Simulation summary

- rhombohedral CuCdScS3 (copper cadmium scandium sulfide) in R3m: r2SCAN calculated density 4.31 g/cm3, energy relative to competing phases 57 meV per atom, cohesion energy 4.18 eV atom⁻¹
- triclinic intermetallic Sc2Fe in P-1: r2SCAN calculated density 4.07 g/cm3, energy relative to competing phases 108 meV per atom, cohesion energy 4.21 eV atom⁻¹, electronic density of states at the Fermi level N(EF) 0.64 per eV per atom